{"formula": "orthorhombic Sc3Ni4Si4", "sg": "Immm, orthorhombic", "case": "crystal structure from r²SCAN, cell edges a, b, c in order of increasing length", "xc": "HSE06 + Boltzmann transport with a constant mean free path", "remark": "not checked against measurements", "[ρ(B) − ρ(0)]/ρ(0) (orbital, B ⊥ J, mean of three axes, Bλ = 100 T nm) [%]": 2.6, "[ρ(B) − ρ(0)]/ρ(0) (orbital, B ⊥ J, mean of three axes, Bλ = 1000 T nm) [%]": 58, "three-axis-averaged longitudinal orbital magnetoresistance at Bλ = 100 T·nm [%]": 1.4, "three-axis-averaged longitudinal orbital magnetoresistance at Bλ = 1000 T·nm [%]": 24}
{"formula": "the gas-phase reaction Cr(CO)5(PH3) → Cr(CO)5 + PH3", "xc": "a collision-limit estimate on ωB97M-V//PBE0-D3(BJ)", "remark": "not checked against measurements", "log10 of an upper bound on the high-pressure rate constant in s⁻¹ at 200 °C": 3.0, "log10 of an upper bound on the high-pressure rate constant in s⁻¹ at 300 °C": 5.6, "log10 of an upper bound on the high-pressure rate constant in s⁻¹ at 400 °C": 7.5}
{"formula": "B20 RuSi", "case": "O interstitial (O_{i})", "xc": "DD-RSH-CAM", "nearest-neighbor O-Si distance (charge state 0) [angstrom]": 1.71}
{"formula": "amorphous InGaZnO_x (In/Ga/Zn molar ratio 1/2/1)", "case": "O vacancy (charge +1; the missing O was bonded to 3 Ga; nearest metals Ga at 1.7 Å, Ga at 2.7 Å, Ga at 3.2 Å, Zn at 3.3 Å and Zn at 3.4 Å)", "xc": "HSE06 on r²SCAN geometries", "remark": "not checked against measurements; a learned potential made the glass; this form is never the stable one in HSE06", "overall ESR hyperfine broadening from In, Ga and H nuclei (standard deviation σ) [mT]": 161.1, "standard deviation of the full EPR spectrum due to In, Ga and H hyperfine splittings excluding the largest-contributing nucleus [mT]": 8.7, "spin PR (fraction of the ~170-atom supercell)": 0.018}
{"formula": "diamond cubic Si", "sg": "Fd-3m", "case": "C on Si's site next to Sn on Si's site, charge 0, C3v symmetry", "xc": "RPBE at r²SCAN's lattice", "average C–Si bond length (3 bonds of the defect C, 64-site supercell, single k-point) [angstrom]": 1.988}
{"formula": "wurtzite Ga0.75Sc0.25N with B on 16.7% of the cation sites", "case": "stress-free, one quasi-random Ga28Sc12B8N48 cell", "xc": "r²SCAN", "remark": "not checked against measurements", "ε11^S (static, ⊥ c)": 11.68, "εzz (static, z ∥ c) at constant strain": 14.62}
{"formula": "AlMe3 adsorbed on TiN(111), with a full layer of O in the places of the next N", "case": "coverage 1.08 per nm², intact", "xc": "rev-vdW-DF2", "remark": "not checked against measurements; an idealized termination; counts from the monomer, though the vapour can be largely dimers; at best metastable, as a reacted form is lower in r2SCAN+rVV10; a bond of the surface opens", "binding energy to the surface (negative if bound) [eV]": -0.91}
{"formula": "F-covered amorphous HfO2 (6.7 F atoms/nm²)", "case": "reaction HfCl4* → Hf vacancy + HfCl4(g) at a top Hf atom (originally bonded to 5 F and 1 O), 1.19 nm² surface cell", "xc": "r²SCAN+rVV10", "remark": "not checked against measurements; a state may be metastable; one patch of a glass that a learned potential made; the surface is metastable, as it has a lower form", "etch product desorption energy [eV]": 4.06}